compound  case  theory  remark  result
bare a-HfO₂ modified by 2:1 Cl-for-O replacement (0.8/nm²)  recoil ejection of HfCl from the surface, whole-group outward normal kick of HfCl (shared ligands counted), surface bonds 5 Hf-O + 1 Cl-Hf, Hf depth 1.50 Å below the highest atom, 1.19 nm² cell at 0 K  HSE06 on r²SCAN geometries  not checked against measurements; a learned potential made the glass  frozen-atom removal energy (to take neutral HfCl far away with every atom frozen) 20.31 eV
HF-modified (0.9 nm⁻²) reconstructed a-InGaZnO₄ surface with OH  recoil ejection of F from the surface, F knocked outward at 0° to the surface normal, starting 0.22 Å below the highest atom, 1 F-Ga bond to the substrate, 1.16 nm² supercell at 0 K  r²SCAN  not checked against measurements; a learned potential made the glass  frozen-atom removal energy (to take neutral F far away with every atom frozen) 5.79 eV
fluorinated bixbyite In2O3(111), with 3.4 bridging F per nm²  recoil ejection of F from the surface, kick 50° from the outward normal at a random open azimuth to the F atom, which has 2 F-In bonds to the surface and is outermost, 1.78 nm² cell at 0 K  r²SCAN  not checked against measurements  frozen-atom removal energy (to take neutral F far away with every atom frozen) 5.19 eV
F/Mo(100) at a coverage of 1.3 atoms/nm²  recoil ejection of F from the surface, F knocked outward at 0° to the surface normal, no atom higher, 2 F-Mo bonds to the substrate, 0.79 nm² supercell at 0 K  RPBE on r²SCAN geometries  the same calculation in r2SCAN missed its lab check on differences between elements' cohesive energies  frozen-atom removal energy (to take neutral F far away with every atom frozen) 5.14 eV
F/Al(111) at a coverage of 21.8 atoms/nm²  recoil ejection of F from the surface, F knocked outward at 0° to the surface normal, no atom higher, 2 F-Al bonds to the substrate, 0.83 nm² supercell at 0 K  PBEsol on r²SCAN geometries  the same calculation in r2SCAN missed its lab check on differences between elements' cohesive energies  frozen-atom removal energy (to take neutral F far away with every atom frozen) 8.05 eV
clean Si(100)-p(2×2) buckled-dimer surface after addition of 13.5 Cl atoms per nm²  recoil ejection of SiCl3 from the surface, whole SiCl₃ group kicked along the outward surface normal, 1 Si–Si bond to the surface, group's Si atom 1.88 Å below the topmost atom, 1.18 nm² cell, 0 K  HSE06 on r²SCAN geometries  the same calculation in r2SCAN missed its lab check on differences between elements' cohesive energies  frozen-atom removal energy (to take neutral SiCl3 far away with every atom frozen) 2.57 eV
H/W(110) at a coverage of 3.5 atoms/nm²  recoil ejection of WH from the surface, kick along the outward normal to the group WH as a whole with ligands that it shared with its neighbours, which has 10 W-W and 2 H-W bonds to the surface and whose W lies 1.06 Å below the highest atom, 0.85 nm² cell at 0 K  RPBE on r²SCAN geometries  the same calculation in r2SCAN missed its lab check on differences between elements' cohesive energies  frozen-atom removal energy (to take neutral WH far away with every atom frozen) 10.13 eV
clean Ge(100)-p(2×2) buckled-dimer surface after addition of 1.6 F atoms per nm²  recoil ejection of GeF from the surface, center-of-mass impulse on GeF along the outward normal, with its Ge atom 1.68 Å below the highest atom and 3 Ge-Ge bonds to the substrate, cell area 1.28 nm², T = 0 K  r²SCAN  this method missed its lab check on differences between elements' cohesive energies  frozen-atom removal energy (to take neutral GeF far away with every atom frozen) 4.57 eV
initially bare Cu(110), then modified (added Cl: 16.7 per nm²)  recoil ejection of Cu from the surface, kick along the outward normal to the Cu atom, which has 2 Cu-Cu and 4 Cu-Cl bonds to the surface and lies 1.65 Å below the highest atom, 0.72 nm² cell at 0 K  r²SCAN+rVV10 on r²SCAN geometries  the same calculation in r2SCAN missed its lab check on differences between elements' cohesive energies  frozen-atom removal energy (to take neutral Cu far away with every atom frozen) 4.58 eV
Si₀.₅Ge₀.₅(100)-(2×1) with one H on each dimer atom, then H replaced by Cl at 1.6 per nm²  recoil ejection of Cl from the surface, momentum imparted along the outward normal to the topmost atom, Cl, held to the surface by 1 Cl-Si bond, 1.22 nm² surface cell at 0 K  PBEsol on r²SCAN geometries  not checked against measurements  frozen-atom removal energy (to take neutral Cl far away with every atom frozen) 4.43 eV
monolayer of MoS2, then modified (S replaced by O: 2.9 per nm²)  recoil ejection of Mo from the surface, kick along the outward normal to the Mo atom, which has 4 Mo-S and 2 Mo-O bonds to the surface and lies 1.66 Å below the highest atom, 1.40 nm² cell at 0 K  PBEsol on r²SCAN geometries  not checked against measurements  frozen-atom removal energy (to take neutral Mo far away with every atom frozen) 15.38 eV
GaN(0001):OH(0.75 ML)+H₂O(0.25 ML) on top Ga atoms  recoil ejection of N from the surface, nitrogen at a depth of 2.95 Å from the slab's highest atom, attached through 4 N–Ga bonds, recoiling perpendicularly outward, 0 K, 1.05 nm² cell  r²SCAN  not checked against measurements  frozen-atom removal energy (to take neutral N far away with every atom frozen) 8.96 eV